Calculated properties

aqueous Si(OH)F2-OSi(OH)3 + HF reaction (Si–O cleavage, SiO2 cluster model), 3 additional explicit water molecules, 1 M etchant, associative mechanism; LC-ωPBE-D3(BJ)/SMD//B3LYP-D4 (remark: this method missed its lab check); Gibbs energy barrier at 25 °C (largest rise from the reactants or any minimum reached first) 35.3 kJ/mol; log10 of the Eyring rate per bond in s⁻¹ (25 °C, 1 mol/L of etchant) 6.6
cubic In2O3, F-F pair (F(O)–F(i)), charge 0, atom: F with 3 In at 2.16 to 2.37 Å, 1 F at 2.38 Å and 4 O at 2.45 to 2.70 Å, part of the defect; DFT (r2SCAN); Bader charge of F (ground state) -0.80 e
single H atom inserted into amorphous Ru50Ta50, averaged over cells, 50% occupancy of the most stable site in equilibrium with ideal H2 gas; RPBE on rescaled r²SCAN geometries (remark: the same calculation in r2SCAN missed its lab check on diffusion barriers; a learned potential made the glass); log10 of the gas pressure in bar (25 °C) 3.0; log10 of the gas pressure in bar (100 °C) 3.8; log10 of the gas pressure in bar (400 °C) 5.3
amorphous In-Ga-Zn oxide (In:Ga:Zn = 1:3:2), O atom (bonded to 3 In and 1 Zn; 3.36 Å from the defect) at an O vacancy (charge +2; the missing O was bonded to 1 In, 1 Ga and 1 Zn; nearest metals In at 2.4 Å, Zn at 2.4 Å, Ga at 3.2 Å, Ga at 3.3 Å and In at 3.4 Å); DFT (r2SCAN) (remark: such values missed their lab check; a learned potential made the glass; includes a lasting rearrangement of the glass); quadrupole coupling C_Q of ¹⁷O -3.38 MHz; field-gradient asymmetry η 0.58
gaseous GeMe3(StBu)⁺, doublet, cation of: (tert-butanethiolato)trimethylgermane; ωB97X-D3(BJ); Hirshfeld charge on the Ge atom 0.45 e; Hirshfeld charge on each methyl ligand 0.00 e; Hirshfeld charge on the tert-butanethiolato ligand 0.54 e; Hirshfeld spin population on the Ge atom 0.03; Hirshfeld spin population on each methyl ligand 0.01; Hirshfeld spin population on the tert-butanethiolato ligand 0.94
reaction Al(acac)(CH3)2* → Al(acac)(CH3)* + CH3* on Al-terminated RuAl(100), acac: acetylacetonate; harmonic transition-state theory on RPBE//rev-vdW-DF2 (remark: no saddle, as the path falls straight to the products); log10 of the forward rate constant in s⁻¹ (200 °C) 6.5; log10 of the forward rate constant in s⁻¹ (300 °C) 7.4; log10 of the forward rate constant in s⁻¹ (400 °C) 8.1; log10 of the backward rate constant in s⁻¹ (300 °C, per site at unit coverages) 5.4; log10 of the reaction probability per collision from the gas (300 °C) -5.9
BF2 adsorbed on Rh(211); rev-vdW-DF2 (remark: this method missed its lab check); formation energy (against HF(g), BH3(g) and H2(g)) -3.71 eV
a 6-atom Ru cluster on TiN(111), with a full layer of O in the places of the next N, lowest form found, unreacted with the surface; r²SCAN+rVV10 (remark: this method missed its lab check; an idealized termination); binding energy per atom against isolated adatoms (positive if bound) 1.20 eV; energy to detach one atom as an isolated adatom 2.51 eV; energy per atom relative to the bulk metal 2.58 eV; binding energy per atom against free atoms (positive if bound) 4.09 eV; energy to split into adsorbed clusters of 3 and 3 atoms 4.97 eV
gaseous RuS⁺, sextet, cation of: ruthenium monosulfide; ωB97X-D3(BJ) (remark: a ground state's spin is unsure); zero-point energy 0.030 eV; harmonic wavenumber 476 cm-1
amorphous InGaZnO_x (In/Ga/Zn molar ratio 4/2/3), Zn atom (neighbours O at 2.00, 2.02, 2.03 and 2.47 Å; H at 1.66 Å; nearest metal Zn at 3.00 Å; 1.66 Å from the defect) at interstitial H (charge -1; as H on metal; nearest metals Zn at 1.7 Å, In at 2.0 Å, Zn at 2.4 Å, Ga at 3.2 Å and In at 3.2 Å); DFT (r2SCAN) (remark: not checked against measurements; a learned potential made the glass; usually not the lowest form at this charge; without the cell's charged background, about 0.2 eV higher per unit of positive charge; with the core hole its sign may differ); initial-state Zn 1s binding-energy shift (relative to its element's mean in the defect-free film) 0.07 eV; initial-state Zn 1s binding-energy shift (relative to the same atom without the defect) -0.23 eV
Fe3C-type Pt3Si, at the r2SCAN equilibrium geometry, lattice constants ordered c < a < b; r²SCAN + SOC + Boltzmann transport with a constant mean free path (remark: not checked against measurements); transverse orbital magnetoresistance Δρ/ρ (averaged over three axes, with field times mean free path at 100 T nm) 3.8 %; transverse orbital magnetoresistance Δρ/ρ (averaged over three axes, with field times mean free path at 1000 T nm) 97 %; longitudinal orbital magnetoresistance Δρ/ρ (averaged over three axes, with field times mean free path at 100 T nm) 1.9 %; longitudinal orbital magnetoresistance Δρ/ρ (averaged over three axes, with field times mean free path at 1000 T nm) 27 %
Ta(CH3O)4 on N-terminated ε-TaN(10-11); rev-vdW-DF2 (remark: this method missed its lab check); formation energy (against Ta(s), CH4(g), H2O(g) and H2(g)) -2.77 eV